Calculated properties

formula & symmetry & case & method & result \\
\hline
InBPAs & Pmm2 & - & PET-OMAD-S (machine-learned potential) & softest optical mode frequency at q = 0 (negative if unstable) 13.40 cm⁻¹ \\
AgAlTe2O8 & C2/m & - & DFT-r2SCAN & softest optical mode frequency at q = 0 (negative if unstable) 58.45 cm⁻¹ \\
θ-Al2Cu & I4/mcm & - & DFT-PBEsol & softest optical mode frequency at q = 0 (negative if unstable) 146.1 cm⁻¹ \\
CaLaSi$_{2}$ & Amm2 & - & DFT-PBEsol & softest optical mode frequency at q = 0 (negative if unstable) 144.7 cm⁻¹; λ 0.383; electron mean free path at 300 K 4.434 nm \\
La$_{4}$N$_{3}$ & Pm$\bar{3}$m & - & DFT-PBEsol & softest optical mode frequency at q = 0 (negative if unstable) 96.85 cm⁻¹; λ 0.597; electron mean free path at 300 K 4.240 nm \\
GeSiC & P3m1 & - & DFT-PBEsol & softest optical mode frequency at q = 0 (negative if unstable) 81.91 cm⁻¹ \\
TaNbP$_{2}$ & Pmm2 & +1.5% biaxial strain in (010), no Poisson relaxation & DFT-PBEsol & softest optical mode frequency at q = 0 (negative if unstable) 81.60 cm⁻¹ \\
Mg$_{2}$Hg$_{5}$S$_{7}$ & R3m & - & PET-OMAD-S (machine-learned potential) & softest optical mode frequency at q = 0 (negative if unstable) 15.45 cm⁻¹ \\
PtAu$_{3}$ & C2/m & -2.4% biaxial strain parallel to (001) & DFT-r2SCAN & softest optical mode frequency at q = 0 (negative if unstable) 66.16 cm⁻¹ \\
KNa$_{4}$Br$_{5}$ & R$\bar{3}$m & - & DFT-r2SCAN & softest optical mode frequency at q = 0 (negative if unstable) 39.58 cm⁻¹ \\
CsNaCrCl$_{6}$ & P312 & in the unit cell of CsNaMoCl$_{6}$ & DFT-r2SCAN & softest optical mode frequency at q = 0 (negative if unstable) -396.1 cm⁻¹ \\
Rb$_{2}$Li$_{2}$SnO$_{4}$ & C2/m & - & DFT-r2SCAN & softest optical mode frequency at q = 0 (negative if unstable) 63.19 cm⁻¹; average high-frequency dielectric constant 3.310; directionally averaged long-wavelength refractive index 1.819 \\